{"formula": "Cu3SbS4", "sg": "Pmn2_1, No. 31", "xc": "GAM", "near-Fermi-level density of states (DOS, window half-width ≈ 0.4 eV) [states/eV per atom]": 0.217}
{"formula": "SrMgPd2Ga", "sg": "I-4m2", "case": "Zn substituting for Ga, 1 in 5", "xc": "r2SCAN+SOC", "near-Fermi-level density of states (DOS, window half-width ≈ 0.4 eV) [states/eV per atom]": 0.424}
{"formula": "SnCuPd4", "sg": "C2/m, No. 12", "xc": "r2SCAN", "near-Fermi-level density of states (DOS, window half-width ≈ 0.4 eV) [states/eV per atom]": 0.415}
{"formula": "Ca2Cu4GaSi3", "sg": "P-4m2", "case": "neutral Si vacancy (4-fold site), 30-atom cell", "xc": "r2SCAN", "near-Fermi-level density of states (DOS, window half-width ≈ 0.4 eV) [states/eV per atom]": 0.405}
{"formula": "Rh3FeSc4", "sg": "I4/mmm, No. 139", "case": "neutral Fe vacancy defect, supercell of 32 atoms", "xc": "r2SCAN+rVV10", "near-Fermi-level density of states (DOS, window half-width ≈ 0.4 eV) [states/eV per atom]": 0.387}
{"formula": "BiRu2O6", "sg": "P-31m, No. 162", "case": "neutral O vacancy defect, supercell of 27 atoms", "xc": "optPBE-vdW", "near-Fermi-level density of states (DOS, window half-width ≈ 0.4 eV) [states/eV per atom]": 0.716}
{"formula": "WRh5", "sg": "Amm2", "xc": "HSE06", "near-Fermi-level density of states (DOS, window half-width ≈ 0.4 eV) [states/eV per atom]": 0.785}
{"formula": "SnSc7GeTe2", "sg": "Cm, No. 8", "xc": "BEEF-vdW", "near-Fermi-level density of states (DOS, window half-width ≈ 0.4 eV) [states/eV per atom]": 1.094}
{"formula": "InSc2Mg", "sg": "C2/m, No. 12", "xc": "r2SCAN+D3(BJ)-ATM", "near-Fermi-level density of states (DOS, window half-width ≈ 0.4 eV) [states/eV per atom]": 0.772}
{"formula": "Sc2Ni2Se7", "sg": "Fd-3m", "xc": "PBEsol", "near-Fermi-level density of states (DOS, window half-width ≈ 0.4 eV) [states/eV per atom]": 0.405}
{"formula": "Ti2FeRh2CuAl2", "sg": "P-4m2", "xc": "r2SCAN", "near-Fermi-level density of states (DOS, window half-width ≈ 0.4 eV) [states/eV per atom]": 0.462}
{"formula": "Ag2MnAlS4", "sg": "I-4", "case": "neutral Ag vacancy (site 2 of 2), 32-atom cell", "xc": "MS-PBEl", "remark": "doubtful: the average over energy may be far from the value at the Fermi level itself, and can even change the other way", "near-Fermi-level density of states (DOS, window half-width ≈ 0.4 eV) [states/eV per atom]": 0.375}
{"formula": "L12 Pd3Y", "sg": "Pm-3m, No. 221", "case": "neutral Pd vacancy defect, supercell of 32 atoms", "xc": "PBEsol", "near-Fermi-level density of states (DOS, window half-width ≈ 0.4 eV) [states/eV per atom]": 0.574}
{"formula": "Sc4GeTe4", "sg": "C2/m, No. 12", "case": "Sb-for-Te substitution (4-fold site), sublattice concentration 1/24", "xc": "HSE06", "near-Fermi-level density of states (DOS, window half-width ≈ 0.4 eV) [states/eV per atom]": 0.118}
{"formula": "Al2VHf3C2", "sg": "P3m1, No. 156", "case": "neutral Al vacancy defect (next to 6 Al and 6 Hf), supercell of 32 atoms", "xc": "PBEsol", "near-Fermi-level density of states (DOS, window half-width ≈ 0.4 eV) [states/eV per atom]": 0.533, "degree of spin polarisation around EF [%]": 2.00, "maximum spin magnetic moment on a single atom [μB]": 0.033}
{"formula": "AuAgMg4Ba2Si2", "sg": "Amm2, No. 38", "xc": "HSE06", "near-Fermi-level density of states (DOS, window half-width ≈ 0.4 eV) [states/eV per atom]": 0.355}
{"formula": "Ti5CuSb3", "sg": "P63/mcm", "case": "As substituting for Sb, 1 in 12", "xc": "r2SCAN", "near-Fermi-level density of states (DOS, window half-width ≈ 0.4 eV) [states/eV per atom]": 0.675}
{"formula": "Sr2IrNi3Sn4", "sg": "P-4m2", "case": "Co substituting for Ni (4-fold site), 1 in 12", "xc": "BEEF-vdW", "near-Fermi-level density of states (DOS, window half-width ≈ 0.4 eV) [states/eV per atom]": 0.609}
{"formula": "In4La2CaSr", "sg": "R-3m, No. 166", "xc": "HSE06", "near-Fermi-level density of states (DOS, window half-width ≈ 0.4 eV) [states/eV per atom]": 0.546}
{"formula": "Hf3Zr3VBi2", "sg": "P31m", "case": "neutral Zr vacancy, 27-atom cell", "xc": "PBEsol", "remark": "doubtful: the average over energy may be far from the value at the Fermi level itself, and can even change the other way", "near-Fermi-level density of states (DOS, window half-width ≈ 0.4 eV) [states/eV per atom]": 0.858}
{"formula": "Nb7C3N4", "sg": "P-6m2", "case": "P substituting for N (site 2 of 2), 25% P", "xc": "r2SCAN+rVV10", "near-Fermi-level density of states (DOS, window half-width ≈ 0.4 eV) [states/eV per atom]": 0.476}
{"formula": "awaruite (FeNi3)", "case": "Ir-for-Ni substitution, sublattice concentration 1/24", "xc": "PBEsol", "near-Fermi-level density of states (DOS, window half-width ≈ 0.4 eV) [states/eV per atom]": 0.912, "degree of spin polarisation around EF [%]": -50.11, "maximum spin magnetic moment on a single atom [μB]": 2.864}
{"formula": "V3Au2", "sg": "I4/mmm", "case": "neutral V vacancy (8-fold site), 25-atom cell", "xc": "MS0", "near-Fermi-level density of states (DOS, window half-width ≈ 0.4 eV) [states/eV per atom]": 0.813}
{"formula": "Pb2IrLiO6", "sg": "R3, No. 146", "case": "Bi-for-Pb substitution (site 2 of 2), sublattice concentration 1/8", "xc": "vdW-DF3-opt1", "near-Fermi-level density of states (DOS, window half-width ≈ 0.4 eV) [states/eV per atom]": 0.383}
{"formula": "SnAgAu6", "sg": "P-6m2, No. 187", "xc": "rev-vdW-DF2", "near-Fermi-level density of states (DOS, window half-width ≈ 0.4 eV) [states/eV per atom]": 0.287}
{"formula": "NiCu2Al4", "sg": "I4/mmm", "xc": "r2SCAN", "near-Fermi-level density of states (DOS, window half-width ≈ 0.4 eV) [states/eV per atom]": 0.231}
{"formula": "Cs2WClBr5", "sg": "I4mm", "case": "Na substituting for Cs, 1 in 8", "xc": "PBEsol", "near-Fermi-level density of states (DOS, window half-width ≈ 0.4 eV) [states/eV per atom]": 0.803}
{"formula": "Co4Pd3Ni3", "sg": "Cm", "xc": "PBEsol", "near-Fermi-level density of states (DOS, window half-width ≈ 0.4 eV) [states/eV per atom]": 1.148, "degree of spin polarisation around EF [%]": -70.10, "maximum spin magnetic moment on a single atom [μB]": 1.897}
{"formula": "Ni5YB2", "sg": "Immm, No. 71", "case": "Zr-for-Y substitution, sublattice concentration 1/4", "xc": "LDA", "near-Fermi-level density of states (DOS, window half-width ≈ 0.4 eV) [states/eV per atom]": 0.537}
{"formula": "CuAg4Au3Al", "sg": "Cm", "xc": "r2SCAN", "near-Fermi-level density of states (DOS, window half-width ≈ 0.4 eV) [states/eV per atom]": 0.272, "mixing energy relative to Ag4Au4Al and Cu4Ag4Al in the Cm structure [meV per atom]": -21.28}
{"formula": "Ga2Zn3Mg", "sg": "Immm, No. 71", "case": "In-for-Mg substitution, sublattice concentration 1/6", "xc": "HSE06", "near-Fermi-level density of states (DOS, window half-width ≈ 0.4 eV) [states/eV per atom]": 0.260}
{"formula": "niobium(II) oxide", "sg": "Pm-3m, No. 221", "case": "C-for-O substitution, sublattice concentration 1/12", "xc": "r2SCAN+D3(BJ)-ATM", "near-Fermi-level density of states (DOS, window half-width ≈ 0.4 eV) [states/eV per atom]": 0.287}